- WMoPt2 [P4/mmm]: SevenNet-l3i5 (machine-learned potential) enthalpy of formation -0.25 eV atom⁻¹
- Mg3HgS3Se [Amm2]: PET-OMat-S (machine-learned potential) enthalpy of formation -1.05 eV atom⁻¹
- AsBInP [Pmn21]: GGA-PBEsol enthalpy of formation 0.01 eV atom⁻¹
- Ba3Bi2O7 [I4/mmm]: r²SCAN enthalpy of formation -2.16 eV atom⁻¹
- As4BeSi2Zn [C2]: r²SCAN enthalpy of formation -0.28 eV atom⁻¹
- AsNi6Ti [P4/mmm]: GGA-PBEsol enthalpy of formation -0.36 eV atom⁻¹
- C3Mo4 [R-3m]: GGA-PBEsol enthalpy of formation -0.03 eV atom⁻¹
- BaO5SrY2 [P-1], P-1 order with 100% unlike pairs: SevenNet-l3i5+D3(BJ) (machine-learned potential) enthalpy of formation -3.19 eV atom⁻¹
- AlCTi3 [Pm-3m]: rSCAN (remark: doubtful: it includes the strain energy of another functional's geometry) enthalpy of formation -0.70 eV atom⁻¹
- F3InNb [Pm-3m]: r²SCAN enthalpy of formation -1.83 eV atom⁻¹
- Co2CuMo [I4/mmm]: RPA@r2SCAN (remark: doubtful: it includes the strain energy of another functional's geometry) enthalpy of formation 0.15 eV atom⁻¹
- Al8AuGa4La2Pt [I4/mmm]: PET-OMat-S (machine-learned potential) enthalpy of formation -0.58 eV atom⁻¹
- GeO5Sc2Sn [P3m1]: LDA (remark: doubtful: it includes the strain energy of another functional's geometry) enthalpy of formation -2.46 eV atom⁻¹
- Co6MoTi [Fm-3m]: GGA-PBEsol enthalpy of formation -0.20 eV atom⁻¹
- BBi2Pd6 [Fm-3m]: rev-vdW-DF2 enthalpy of formation -0.23 eV atom⁻¹
- BiCd2P3PbSn [P1]: r²SCAN enthalpy of formation -0.01 eV atom⁻¹
- GaN5Sc3Y [Imm2]: r²SCAN enthalpy of formation -1.70 eV atom⁻¹
- BeCdMgS4Zn [I-4]: r²SCAN enthalpy of formation -1.12 eV atom⁻¹
- Ga2Mn2Y [P4/nmm]: SevenNet-0 (machine-learned potential) enthalpy of formation -0.19 eV atom⁻¹
- CdCu4HgI8 [Amm2]: r2SCAN+D3(BJ) (remark: doubtful: it includes the strain energy of another functional's geometry) enthalpy of formation -0.51 eV atom⁻¹
- Mg2Hg3Se4Te [Imm2]: GGA-PBEsol enthalpy of formation -0.55 eV atom⁻¹
- Ge2H7N3O2 [P-1]: rVV10 enthalpy of formation -0.10 eV atom⁻¹
- BiLiO2 [P4/nmm]: r2SCAN+D3(BJ) enthalpy of formation -1.63 eV atom⁻¹
- K2In2S3Te [C2]: PET-OMat-S (machine-learned potential) enthalpy of formation -0.86 eV atom⁻¹
- LaNa2ScTe4 [P2/m]: GGA-PBEsol enthalpy of formation -1.24 eV atom⁻¹
- NbRh2Zn [I4/mmm]: GGA-PBEsol enthalpy of formation -0.53 eV atom⁻¹
- Ti2MnRh2CoAl2 [P-4m2]: LDA (remark: doubtful: it includes the strain energy of another functional's geometry) enthalpy of formation -0.79 eV atom⁻¹
- μ-Co7Mo6: optB88-vdW (remark: doubtful: it includes the strain energy of another functional's geometry) enthalpy of formation -0.04 eV atom⁻¹
- RhTi7 [Fm-3m]: HSE (remark: doubtful: it includes the strain energy of another functional's geometry) enthalpy of formation -0.04 eV atom⁻¹
- Ag3Ta [P4/nmm]: PET-MAD-S 1.6 (machine-learned potential) enthalpy of formation 0.08 eV atom⁻¹
- CaPb3 [Pm-3m]: GGA-PBEsol enthalpy of formation -0.36 eV atom⁻¹
- CaSnBi2O8 [Immm]: MACE-MPA-0+D3(BJ) (machine-learned potential) enthalpy of formation -1.61 eV atom⁻¹